Simulation summary

| crystal | system | functional | remark | adsorption energy (negative if bound) [eV] |
|---|---|---|---|---|
| AlMe3 adsorbed on α-quartz SiO2(10-10) with 7.6 vicinal silanols per nm² | coverage 0.76 per nm², intact | RPA@PBEsol//r2SCAN+rVV10 | not checked against measurements; counts from the monomer, though the vapour can be largely dimers | -0.92 |